Calculated properties

| crystal | space group | case | theory | remark | substitution energy E$_{sub}$ [eV] |
|---|---|---|---|---|---|
| Sr$_{2}$Zn$_{2}$Sb$_{2}$O | P6$_{3}$/mmc | Al atom occupying a Zn lattice site, substituted fraction x = 1/12 | PET-OMat-S (machine-learned potential) | - | -0.41 |
| ordered In$_{0.25}$Ga$_{0.75}$As$_{0.125}$Sb$_{0.875}$ | P1 | Mg atom occupying an In lattice site (site 2 of 2), substituted fraction x = 1/6 | SG4 | doubtful: it includes the strain energy of another functional's geometry | -0.07 |
| TaIr | Pmma | Pt atom occupying an Ir lattice site (site 2 of 2), substituted fraction x = 1/12 | SevenNet-0 (machine-learned potential) | - | -0.08 |
| Mg2GaPN4 | Pmn21 | As substituting for N (site 3 of 3), 1 in 16 | MACE-MPA-0 (machine-learned potential) | - | 3.04 |
| Pd6SnTe2 | Cm | Ga substituting for Sn, 1 in 4 | r2SCAN | - | -0.01 |
| PuCl$_{3}$ (plutonium(III) chloride) | P6$_{3}$/m | Ti atom occupying a Pu lattice site, substituted fraction x = 1/6 | PBEsol | - | 2.75 |
| InGaZnO4 | R3m | Re substituting for Zn, 1 in 4 | r2SCAN | - | 5.29 |
| HgS | Pmn21 | Ga substituting for Hg (4-fold site), 1 in 12 | rev-vdW-DF2 | - | -1.00 |
| Sc$_{3}$Zr | P$\bar{6}$m2 | Hf atom occupying a Zr lattice site, substituted fraction x = 1/9 | SevenNet-0 (machine-learned potential) | - | 0.06 |
| TiAu$_{2}$ | I4/mmm | Zr atom occupying an Au lattice site, substituted fraction x = 1/18 | PBEsol | - | 1.17 |
| ordered Ag$_{2}$Te$_{0.5}$Se$_{2.5}$ | I4/m | Cl atom occupying a Se lattice site (next to 5 Ag and 1 Te), substituted fraction x = 1/15 | PET-OMat-S (machine-learned potential) | - | -1.14 |
| MgAs2 | I4122 | Li substituting for Mg, 1 in 16 | HSE06 | doubtful: it includes the strain energy of another functional's geometry | 1.29 |
| NbPtCu$_{4}$ | F$\bar{4}$3m | Zn atom occupying a Cu lattice site, substituted fraction x = 1/16 | r2SCAN+SOC | doubtful: it includes the strain energy of another functional's geometry | -0.21 |
| NiP$_{2}$ (nickel diphosphide) | Pnnm | Pt atom occupying a Ni lattice site, substituted fraction x = 1/8 | MS1 | doubtful: it includes the strain energy of another functional's geometry | -0.70 |
| β-trisilicon tetranitride | - | Li atom occupying a Si lattice site, substituted fraction x = 1/18 | r2SCAN | - | 7.49 |
| Ge4Sb4S5Te5 | P1 | Se substituting for S (site 4 of 5), 1 in 10 | HSE06 | doubtful: it includes the strain energy of another functional's geometry | -0.18 |
| LaPt4Ag | F-43m | Cd substituting for Ag, 1 in 4 | PBEsol | - | -0.69 |
| KTlO$_{2}$ | R$\bar{3}$m | H atom occupying an O lattice site, substituted fraction x = 1/26 | r2SCAN+D3(BJ)-ATM | - | 3.25 |
| YCuAs$_{2}$ | C2/m | Si atom occupying an As lattice site (4-fold site), substituted fraction x = 1/16 | PET-OMat-S (machine-learned potential) | doubtful: the cells may differ in a second way, such as a distortion that only some of them made, so their differences needn't come from the stated change | 0.94 |
| CuGeAsS | R3m | Ga atom occupying a Ge lattice site, substituted fraction x = 1/13 | PBEsol | - | -0.73 |
| NiIn$_{3}$ | P4$_{2}$/mnm | Pb atom occupying an In lattice site (6-fold site), substituted fraction x = 1/24 | optPBE-vdW | doubtful: it includes the strain energy of another functional's geometry | 0.48 |
| Zr5Co2Ga | I4/mcm | Pb substituting for Ga, 1 in 4 | r2SCAN+SOC | - | 0.52 |
| Sr$_{5}$CaO$_{6}$ | C2/m | P atom occupying an O lattice site (site 2 of 2), substituted fraction x = 1/24 | r2SCAN | - | 6.56 |
| TiWNi$_{2}$Si$_{2}$ | P2$_{1}$/m | Al atom occupying a Ni lattice site (site 2 of 2), substituted fraction x = 1/8 | PET-OMat-S (machine-learned potential) | - | 1.05 |